DFT results

crystal; space group; case; theory; lowest optical phonon at the zone centre (negative if imaginary) [cm⁻¹]
Li3Bi; Fm-3m; on the lattice of Li3Zn; DFT-PBE; 211.1
CrMo2WN4; P3m1; -; PET-OMat-S (machine-learned potential); 84.96
antifluorite dimagnesium stannide; Fm-3m; -; DFT-PBE; 187.4
TaSi5Ge6; C2; -; PET-OMAD-S (machine-learned potential); 59.53